First-principles data

crystal & system & functional & remark & result \\
\hline
a-HfO2 (6.7 OH/nm²) & reaction [C6H6N]* + GaMe3 → Me* + [C6H6N]GaMe2 (GaMe3 = trimethylgallium) at a full inhibitor layer of aniline (bound by aniline + OH* → C6H6N* + H2O; 4.2 per nm²), less one molecule per cell,, cell footprint 1.19 nm² & rev-vdW-DF2//r2SCAN+rVV10 & not checked against measurements; one patch of a glass that a learned potential made & reaction energy (from the separated reactants to the separated products) 0.93 eV \\
clean Cu(111) & reaction Ru(EtCp)(dmpd) → C14H19Ru* + H* (by C-H scission; Ru(EtCp)(dmpd) = (2,4-dimethylpentadienyl)(ethylcyclopentadienyl)ruthenium) at a full inhibitor layer of butanethiol (bound by BuSH → C4H9S* + ½ H2; 6.1 per nm²), less one molecule per cell,, lateral cell area 1.48 nm², under 10 Pa of gas & transition-state theory on rev-vdW-DF2//r2SCAN+rVV10 & not checked against measurements; an unconfirmed saddle; with estimated vibrations & Arrhenius activation energy of the reaction from the adsorbed state (250 °C) 3.18 eV; log10 of the rate constant of the reaction from the adsorbed state in s⁻¹ (250 °C) -16.5; log10 of the reaction probability per collision (250 °C) -31.3 \\
clean W(110) & reaction CH3S* + H2 → MeSH + H* at a full inhibitor layer of methanethiol (bound by MeSH → CH3S* + ½ H2; 8.1 per nm²), cell footprint 1.48 nm² & optB88-vdW//r2SCAN+rVV10 & r2SCAN+rVV10 missed its lab check on layers' densities and losses & reaction energy (from the separated reactants to the adsorbed products) 0.75 eV; reaction energy (from the separated reactants to the separated products) 0.74 eV; desorption energy of the gaseous product -0.01 eV \\
a-SiO2 (4.1 OH/nm²) & reaction O-H* + Ru(EtCp)(NC4H4) → O-Ru(EtCp)* + pyrrole (Ru(EtCp)(NC4H4) = (ethylcyclopentadienyl)(pyrrolyl)ruthenium) at a full inhibitor layer of (dimethylamino)trimethylsilane (bound by SiMe3(NMe2) + H* → SiC3H9* + C2H7N; 2.8 per nm²), lateral cell area 1.45 nm², under 10 Pa of gas & transition-state theory on ωB97M-V//r2SCAN+rVV10 & not checked against measurements; one patch of a glass that a learned potential made; the slab has a lower form; with estimated vibrations & Arrhenius activation energy of the reaction from the adsorbed state (250 °C) 0.67 eV; log10 of the rate constant of the reaction from the adsorbed state in s⁻¹ (250 °C) 5.6; log10 of the reaction probability per collision (250 °C) -9.6 \\
clean Ru(0001) & reaction HfCp(NMe2)3 → C11H22HfN3* + H* (by C-H scission; HfCp(NMe2)3 = (cyclopentadienyl)tris(dimethylamido)hafnium) at a full inhibitor layer of octylphosphonic acid (bound by OctPO3H2 → PC8H18O3* + ½ H2; 5.7 per nm²), cell footprint 1.57 nm² & rev-vdW-DF2//r2SCAN+rVV10 & not checked against measurements; a structure isn't fully relaxed; a surface atom is drawn up, over an unknown barrier; from a constrained structure, not a true saddle & transition-state energy (relative to the separated reactants) 8.65 eV; activation barrier (from the adsorbed state) 9.08 eV; shift of the transition-state energy by the inhibitor (inhibited less uninhibited surface, each at its best site) 10.98 eV \\
bare TiN(100) slab & MoO2Cl2 adsorbed on a full inhibitor layer of iodoethane (bound by EtI → C2H5* + I*; 1.7 per nm²), cell footprint 1.78 nm² & transition-state theory on optB88-vdW//r2SCAN+rVV10 & not checked against measurements; with estimated vibrations & Arrhenius activation energy of molecular desorption (400 °C) 3.28 eV; log10 of the rate constant of molecular desorption in s⁻¹ (250 °C) -12.5; log10 of the rate constant of molecular desorption in s⁻¹ (400 °C) -5.4; log10 of the rate constant of molecular desorption in s⁻¹ (550 °C) -1.0 \\